Compound	Space group	System	Functional	Remark	Result
orthorhombic ZrMoGe	No. 62	-	r2SCAN	-	degree of current spin polarization (negative when minority-spin dominated) 0.00 %; minimum plasma frequency over all directions 2.51 eV; maximum plasma frequency over all directions 3.31 eV; resistivity–MFP product 22.9 10⁻¹⁶ Ω m²; ρλ along the best axis 18.9 10⁻¹⁶ Ω m²; resistivity × electron MFP, worst axis 30.6 10⁻¹⁶ Ω m²
monoclinic Bi3ScS6	No. 11	temperature: 900, bands: hse06, carriers: holes, doping: 19	perturbation theory (r2SCAN)	-	clamped-ion permittivity ε∞ used for AMSET transport calculations 11.6
orthorhombic NaAuGe	No. 44	-	r2SCAN	-	bulk modulus K 61 GPa
hexagonal Sc3N2S	No. 194	-	r2SCAN	-	300 K resistivity of 8-nm-wide square nanowires from r2SCAN, corrected for spin-orbit interaction where applicable 22.7 μΩ cm; r2SCAN Drude scattering time τ of electrons at room temperature, including any SOC correction 22.9 fs; ρph(77 K) from Ziman's formula (r2SCAN, with any SOC correction) 0.67 μΩ cm; Drude plasma energy at the r2SCAN level, with any correction for the spin-orbit interaction 3.49 eV; (1/ρ)(dρ/dT) of the phonon-limited resistivity at room temperature in r2SCAN with any SOC correction 0.481 % per K; r2SCAN electrical resistivity anisotropy ratio (max/min, including any SOC correction) 33.28
CuAs3	I-42d	-	r2SCAN	-	net magnetic moment μ 0.00 μB/atom
triclinic AgZn3GaS5	No. 1	-	HSE06	-	low-frequency dielectric constant 8.4
hexagonal Ba3Sb2P	No. 189	-	derived from AMSET without the carriers' screening of phonons (r2SCAN's bands fitted to HSE06's, with spin-orbit coupling), and from the phonons' Boltzmann equation (r2SCAN)	-	dimensionless figure of merit at 600 K, optimised over electron concentration, with the phonon thermal conductivity scaled from 300 K 0.623
orthorhombic Ni4TiGeO8	No. 71	-	r2SCAN+U	-	bulk modulus K 152 GPa
monoclinic Ag2In2SeS3	No. 5	-	r2SCAN+rVV10	-	crystallographic density Dx 5.15 g/cm^3; E_compound − E_competing phases 5 meV/atom; E_coh per atom 3.47 eV atom⁻¹
cubic Th3In	No. 221	-	r2SCAN, from the optical spectrum	-	plasma frequency of the Drude term 4.34 eV
tetragonal Fe5Si2B	No. 140	-	r2SCAN	-	solar-weighted absorptance of a planar surface 44 %; luminous transmittance in daylight (10 nm film) 23 %; −ε′/ε″ (633 nm) 0.00; R at 633 nm 54 %
Mg2Ge2AsP3	C2	(101) surface	r2SCAN	-	surface formation energy 0.80 J/m2
L21 Pd2HfSn	-	-	r2SCAN	-	Fermi velocity (RMS average) 6.03 10⁵ m/s
monoclinic Sc3ZrO	No. 8	-	r2SCAN, for the best-conducting or the mean polarisation	above a zero of ε1 at 1.82 eV that is too damped to count	lowest plasmon energy (best-conducting or mean polarization) 13.49 eV
MoSeS	P-3m1	-	Boltzmann equation in r2SCAN+rVV10	-	wave-like tunneling fraction of the lattice thermal conductivity at room temperature from the Boltzmann transport equation with r2SCAN 0.07 %; anisotropy factor κ_lat(max)/κ_lat(min) at room temperature from the BTE with the r2SCAN meta-GGA 38.64; smallest principal value of the lattice thermal conductivity tensor at room temperature from the Boltzmann transport equation with r²SCAN 1.69 W/m·K; mean relative phonon linewidth at room temperature (BTE, r2SCAN) 0.26 %; average lattice thermal conductivity at room temperature (r2SCAN+rVV10) 44.14 W/m·K
monoclinic gadolinium molybdate (110)	-	-	r2SCAN+U	-	surface formation energy 0.63 J/m2